Within DFT-LDA, Cu substituting for Co in TaCo3 in P63/mmc (1 in 18) (remark: doubtful: the average over energy may be far from the value at the Fermi level itself, and can even change the other way) is found to have a density of states within about 0.4 eV of the Fermi level of 1.100 states/eV per atom.
Within DFT-LDA, Co substituting for Nb in A15 Nb3Si in Pm-3n (1 in 24) is found to have a density of states within about 0.4 eV of the Fermi level of 0.955 states/eV per atom.
Within r2SCAN meta-GGA, Ti3Nb2Al2 in R-3m is found to have a density of states within about 0.4 eV of the Fermi level of 0.995 states/eV per atom.
A neutral Al-on-Pt antisite defect in rhombohedral RuCo2PtAl4 in R-3m, no. 166 (32-atom cell) was studied in mBEEF, where its density of states within about 0.4 eV of the Fermi level equals 0.369 states/eV per atom.
Within DFT (PBEsol), Hf3BSe3 in P21/m is found to have a density of states within about 0.4 eV of the Fermi level of 0.249 states/eV per atom.
tetragonal LaZr2Ir2 in I4/mmm, no. 139 was studied in r2SCAN+SOC, where its density of states within about 0.4 eV of the Fermi level equals 0.709 states/eV per atom.
Within TASK, a neutral Zr-on-Ni antisite defect in tetragonal Zr4NiCu in I422, no. 97 (24-atom cell) is found to have a density of states within about 0.4 eV of the Fermi level of 1.041 states/eV per atom.
monoclinic TiSi2 (titanium disilicide) in P2_1/m, no. 11 was studied in WC, where its density of states within about 0.4 eV of the Fermi level equals 0.291 states/eV per atom.
An As dopant on a Sn site in tetragonal RhSn2 in I4/mcm, no. 140 (6.25% As) was studied in mBEEF, where its density of states within about 0.4 eV of the Fermi level equals 0.383 states/eV per atom.
A neutral Cu-on-Pd antisite in Sc4PdCu2Ga in R-3m (32-atom cell) was studied in r2SCAN+D3(BJ), where its density of states within about 0.4 eV of the Fermi level equals 0.659 states/eV per atom.
Within DFT (PBEsol), cubic Ti3Ni in Pm-3n, no. 223 is found to have a density of states within about 0.4 eV of the Fermi level of 1.302 states/eV per atom.
Within DFT-LDA, a Sb dopant on a Ge site in tetragonal MnGaGe in P4/nmm, no. 129 (1 in 8) is found to have a density of states within about 0.4 eV of the Fermi level of 0.592 states/eV per atom, a spin polarisation near the Fermi level of -1.75 % and a largest spin moment on one atom of 2.992 μB.
A neutral interstitial N atom in monoclinic Sb8Te3 in C2/m, no. 12 (33-atom cell) was studied in HSE06+D3(BJ), where its density of states within about 0.4 eV of the Fermi level equals 0.170 states/eV per atom.
La2BiS in R-3m was studied in rev-vdW-DF2, where its density of states within about 0.4 eV of the Fermi level equals 0.418 states/eV per atom.
Within HISS, tetragonal W3Se2 in I4/mmm, no. 139 is found to have a density of states within about 0.4 eV of the Fermi level of 0.491 states/eV per atom.
tetragonal CaMg2Pd9 in P4/mmm, no. 123 was studied in M11-L, where its density of states within about 0.4 eV of the Fermi level equals 0.566 states/eV per atom.
Within HSEsol, tetragonal Ti2CrIr in P4/mmm, no. 123 is found to have a density of states within about 0.4 eV of the Fermi level of 0.634 states/eV per atom.
Within r2SCAN+D3(BJ)-ATM, a Ge dopant on a Sn site in tetragonal Au2AgIn2Sn in P-4m2, no. 115 (1 in 4) is found to have a density of states within about 0.4 eV of the Fermi level of 0.340 states/eV per atom.
Within HSE06 hybrid DFT, a Pd dopant on a Rh site in tetragonal HfZrMoRh in P4mm, no. 99 (1 in 8) is found to have a density of states within about 0.4 eV of the Fermi level of 0.602 states/eV per atom.
An Ag dopant on a Cu site in tetragonal CuO (cupric oxide) in I4/m, no. 87 (1 in 16) was studied in DFT (PBEsol), where its density of states within about 0.4 eV of the Fermi level equals 0.525 states/eV per atom.
Within rVV10, Ta2WVS8 in P3m1 is found to have a density of states within about 0.4 eV of the Fermi level of 0.447 states/eV per atom, a spin polarisation near the Fermi level of -11.12 % and a largest spin moment on one atom of 0.860 μB.
Within OFR2, tetragonal Ba2Nb5O9 in P4/mmm, no. 123 is found to have a density of states within about 0.4 eV of the Fermi level of 0.186 states/eV per atom.
monoclinic Ca2YCu9 in C2/m, no. 12 was studied in HSE06 hybrid DFT, where its density of states within about 0.4 eV of the Fermi level equals 0.399 states/eV per atom.
monoclinic Ca6Zn5Ga in C2/m, no. 12 was studied in HSE06 hybrid DFT, where its density of states within about 0.4 eV of the Fermi level equals 0.503 states/eV per atom.
Within DFT (PBEsol), tetragonal CsAgCl3 in I4/mmm, no. 139 is found to have a density of states within about 0.4 eV of the Fermi level of 0.214 states/eV per atom.
Within HSE12, a neutral Mo vacancy (next to 8 Mo) in Ta3Mo5 in Im-3m (32-atom cell) is found to have a density of states within about 0.4 eV of the Fermi level of 0.514 states/eV per atom.
A Bi dopant on a Te site (site 2 of 3) in monoclinic Ba2GaTe4 in P2_1/m, no. 11 (1 in 16) was studied in rev-vdW-DF2 (remark: doubtful: the k-mesh, or the interpolation on it, may be too coarse), where its density of states within about 0.4 eV of the Fermi level equals 0.286 states/eV per atom.
Within r2SCAN meta-GGA, a neutral Zn-on-Ge antisite defect (4-fold site) in tetragonal Ba2ZnGa4Ge3 in P-4m2, no. 115 (30-atom cell) is found to have a density of states within about 0.4 eV of the Fermi level of 0.276 states/eV per atom.
rhombohedral MoAl5 in R-3c, no. 167 was studied in r2SCAN meta-GGA, where its density of states within about 0.4 eV of the Fermi level equals 0.243 states/eV per atom.
Within DFT (PBEsol), orthorhombic Ca2Cu3Zn in Fmmm, no. 69 is found to have a density of states within about 0.4 eV of the Fermi level of 0.462 states/eV per atom.
Within rVV10, a neutral vacant Te site (next to 2 Mo and 1 W) in orthorhombic W2TiMoTe8 in Pmm2, no. 25 (24-atom cell) is found to have a density of states within about 0.4 eV of the Fermi level of 0.582 states/eV per atom.
Re substituting for Mo in TiWMo2Co12 in P-6m2 (1 in 6) was studied in OFR2, where its density of states within about 0.4 eV of the Fermi level equals 0.923 states/eV per atom.